Calculated properties

crystal  symmetry  functional  remark  E − E(Ia-3) [meV/atom]
La2O3  P6/mmm  WC  doubtful: it includes the strain energy of another functional's geometry  242.2
In2O3  Pnma  SevenNet-0 (machine-learned potential)  -  208.4